Computed values

compound; space group; method; L*; CIELAB a* (+ red, − green); color parameter b*; metric chroma C*ab
PSnSr; #129; r2SCAN+rVV10; 70; -3; 11; 12
Ga2Nb2Ta; #127; r2SCAN; 75; 1; 2; 2
GaLa2Pd6; #166; r2SCAN; 77; -2; 0.00; 2
AlAu3Ca3; #12; r2SCAN; 82; 4; 6; 7
AgIn2MgSr; #44; r2SCAN; 81; -1; 3; 3
CaPdPt2Si2; #164; r2SCAN; 83; -1; 9; 9
HfMoNb2; #123; r2SCAN; 81; 2; 2; 3
KLi2Cu2As2; R-3m; r2SCAN; 59; -7; 2; 8
H2NaPd3; #65; r2SCAN; 76; 0.00; 7; 7
As6Sc5Ti; #12; r2SCAN; 72; 0.00; 0.00; 0.00
CNb3Si; #63; r2SCAN; 78; 0.00; 3; 3
AuCaMgZn; #216; r2SCAN; 94; -2; 9; 10
Cu2LaSn2; #139; r2SCAN; 76; -1; 0.00; 1
ErMnGe; Pnma; r2SCAN; 72; -1; -3; 4
As3CaFe5; #11; r2SCAN; 74; 0.00; 3; 3
LaAu3Zn2; Cmcm; r2SCAN; 81; -1; 5; 6
MgSr2; #123; r2SCAN; 77; 11; -6; 13
Sr2Au5Ga4; Fmmm; r2SCAN; 83; 1; 7; 7
CoGaNb; #189; r2SCAN; 81; 0.00; 0.00; 0.00
La2Al2Ge2C; C2/m; r2SCAN; 75; -3; -1; 3
Al3LaPd2; #63; r2SCAN; 79; -3; 6; 7
IrMoPt; #44; r2SCAN; 85; -1; -1; 1
Al2CaSr; #63; r2SCAN; 82; 0.00; 18; 18
Al2Ga2Mg; #139; r2SCAN; 86; -6; -5; 8